First-principles data

compound  symmetry  functional  heat of formation [eV/atom]
La2GeI2  No. 166  rev-vdW-DF2  -1.3
NO2ClF2  No. 1  r2SCAN+D4  -0.5
Ca3TlAs3  No. 62  DFT-r2SCAN  -1.1
Hf6PbBi  No. 200  DFT-PBEsol  -0.1
LaB2C4  No. 9  DFT-PBEsol  -0.3
Sr2PbSe2S  No. 44  r2SCAN+rVV10  -1.8
Li5CuN2  P6/mmm  DFT-r2SCAN  -0.4
Cu3Au-type TaIr3  -  DFT-r2SCAN  -0.8
BaCu4As2  No. 65  r2SCAN+rVV10  -0.4
CsScO2  No. 122  DFT-PBEsol  -2.7
BaAl2S4  No. 70  DFT-r2SCAN  -1.7
GeBr5Cl  No. 1  rev-vdW-DF2  -0.4